DFT results

bare TiN(100), surface Ti atom (bonded to 5 N, and to N of the adsorbate; 0.1 Å below the adsorbate-free surface's top heavy atom) beside intact adsorbed Zr(NMe2)4, coverage 0.86 per nm² by r²SCAN ΔSCF on r²SCAN+rVV10 geometries (remark: its lab check passed, but had no case like this; its calibration, in a metal, may not carry over) => BE(Ti 2p3/2) relative to the Fermi edge with single-line experimental calibration 454.64 eV
pristine (101) facet of anatase TiO2, surface Ti atom (bonded to 5 O, and to Cl of the adsorbate; 0.7 Å below the adsorbate-free surface's top heavy atom; one of 3 alike) beside the adsorbed product of the step HfCl4 → HfCl3* + Cl*, adsorbed at a surface density of 0.86 × 10¹⁴ per cm² by r²SCAN ΔSCF on r²SCAN+rVV10 geometries (remark: its lab check passed, but had no case like this; its calibration, in a metal, may not carry over; the product may have lower forms; less sure, as electrons probably drifted into a level that the hole pulls down; less sure for a transition metal in a compound) => Ti 2p3/2 binding energy (referenced to the vacuum level of the adsorbate-free surface, calibrated to one measured line) 463.44 eV
bare, unpassivated (001) surface of the C54 polymorph of TiSi2, surface Ti atom (bonded to H and 8 Si; 0.1 Å below the adsorbate-free surface's top heavy atom) beside intact adsorbed acetone, adsorbed at a surface density of 0.64 × 10¹⁴ per cm² by r²SCAN ΔSCF on r²SCAN+rVV10 geometries (remark: its lab check passed, but had no case like this; the thin slab distorts; the surface is metastable, as it has a lower form; its calibration, in a metal, may not carry over) => BE(Ti 2p3/2) relative to the Fermi edge with single-line experimental calibration 453.69 eV
sandwich of non-crystalline HfO2 between TiN(001) slabs (oxygen content raised by 5.2 atoms per nm²), Ti atom (bonded to 1 O at 1.83 Å and 5 N at 2.09 to 2.26 Å; in the electrode's outer plane) in a stack by r²SCAN ΔSCF (remark: atoms' shifts narrowly missed their lab check; one small model of the interface; the stack has a lower, rebuilt form) => Ti 2p3/2 XPS peak position in binding energy (E_F = 0, calibrated to one measured peak) 455.98 eV, E_B(Ti 2p) − mean E_B(Ti 2p, electrode interior) 0.92 eV